Simulation summary

With r²SCAN, we obtain for the Oᵢ–Zr_Ga pair in monoclinic Ga₂O₃ (charge -1, on the Ga site with 6 O at 1.94 to 2.07 Å, atom: Ga with 5 O at 1.89 to 1.91 Å, 1.9 Å from the defect) a QTAIM atomic charge of Ga in the ground state of 1.95 e and a change in Ga Bader charge relative to the perfect crystal of 0.04 e. Calculations on single Ga atom on free-standing monolayer 1H-TaS₂ with one S of the top layer substituted by O (at the site where it settles coming from above) with rev-vdW-DF2 yield a Bader charge on the Ga atom of 0.72 e, a site-projected moment of Ga (Hirshfeld scheme) of 0.00 μ_B, a total magnetisation of 0.0 μ_B, a shortest gallium–oxygen distance of 2.17 Å and a shortest gallium–tantalum distance of 3.31 Å. Calculations on gallium diffusing by the vacancy mechanism in NbSi₂ (space group P6₂22) (substitutional on the Si site, paired with V_Si) with r²SCAN yield a Bader charge on Ga in the most stable configuration of -0.13 e, a Ga magnetic moment in the lowest-energy configuration of 0 μ_B, a ΔV_rel (ground state) of 1.7 Å3, a shortest Ga-Si distance in the lowest-energy state of 2.53 Å and a shortest Ga-Nb distance in the lowest-energy state of 2.67 Å. Calculations on a surface Ga atom (bonded to 3 N, and to Cl of the adsorbate; level with the adsorbate-free surface's top heavy atom) beside reacted AlCl3 (split into AlCl2 (on Ga and N) and Cl (on Ga)) on clean GaN(10-10) (surface coverage 1.01 nm⁻²) with r²SCAN on r²SCAN+rVV10 geometries (remark: other products may be lower) yield an atoms-in-molecules (AIM) charge on Ga in the ground state of 1.61 e and a Bader charge on core-ionised Ga, counting the hole's positive charge of 1.91 e.